First-principles data

DFT-PBE gives rhombohedral ordered Sc0.5Ga0.5N in R-3m ((10-10) biaxial strain, ε = +0.5%) a volume of 10.7 Å³/atom. PBE+D3(BJ) predicts that monoclinic HfPtSe4 in P2/m (external pressure of 8 GPa) has a volume of 19.4 Å³/atom.